compound  system  functional  remark  +2/+1 trap level above the valence band edge of amorphous Si3N4 [eV]
N vacancy near the interface of SiO2 on Si3N4 (model 2)  distance to interface 2 = 2.2 Å, in a-Si3N4, Si coordination number 3  r²SCAN  one site in one model; one charge is only metastable; the glass itself may hold the carrier; not converged with the cell's size; the same calculation in HSE06 missed its lab check  -0.17